the second TS of Sn-O bond breaking in the Sn-silicate model cluster SnF₃-OSi(OH)₃ by HCl in aqueous solution (3 further explicit waters, etchant at 1 mol/L, its parts already together, a path on which the metal first binds the new group; at this point: H transfer) was studied in ωB97M-V/SMD//B3LYP-D4, where its Sn-O Wiberg bond order (bond to the leaving group) equals 0.40, its intrinsic atomic orbital charge on the central Sn equals 1.95 e and its intrinsic atomic orbital charge on the leaving O equals -0.95 e.